Simulation summary

Nb8Ni3Pd [C2/m] | HISS+SOC | density of states within about 0.4 eV of the Fermi level: 0.599 states/eV per atom
MgVN2 [P63/mmc], on the lattice of MgMoN2 | r2SCAN meta-GGA | magnetic moment: 0.24 μB per atom
Cs2Ca2H2Cl3F [Cmcm] | r2SCAN+SOC (remark: doubtful) | hole mass (harmonic mean over directions): 1.679 m_e
Fe2Ir4Pt3 [C2/m], with the lattice vectors of Fe2Ir4Ni3 | r2SCAN meta-GGA | magnetic moment: 0.68 μB per atom
InMn2Rh3 [P4/mmm], -1.6% axial strain in the [001] direction | LAK | density of states within about 0.2 eV of the Fermi level: 0.623 states/eV per atom | spin polarisation near the Fermi level: 39.95 % | largest spin moment on one atom: 3.998 μB | energy relative to the unstrained cell: 2.341 meV/atom | uniaxial stress, positive in tension: -2.784 GPa
TaNbVO6 [Cm], parallel spins | GGA-PBEsol | largest spin moment on one atom: 2.430 μB
C5H6N2O4 [P-1], +1% biaxial strain in the (010) plane | HSE06+D3 | calculated band gap: 4.96 eV
Mg2AsBiO6 [R3] | MS0 | electron effective mass: 0.70 electron masses
C12H18Cd2Cl4N6Se2 [P-1] | r2SCAN+D3(BJ) (remark: doubtful) | hole mass (harmonic mean over directions): 2.972 m_e
MgHgCd2Te4 [R3m] | r2SCAN meta-GGA | hole mass (harmonic mean over directions): 0.179 m_e
Sr6LiMgIn4 [C2/m] | HSE06 hybrid DFT | volume: 34.7 Å³ per atom
Ga3Al2As5 [I-4m2] | r2SCAN meta-GGA | lattice constant a: 4.014 Å | lattice constant c: 28.30 Å | density: 4.645 g/cm³ | mean distance to the nearest neighbour: 2.454 Å | shortest distance from Ga to its first shell of neighbours: 2.454 Å | longest distance from Ga to its first shell of neighbours: 2.459 Å